First-principles data

monoclinic In2FeSiSe6 (C2, no. 5); r²SCAN+rVV10; calculated E_g^dir: 0.80 eV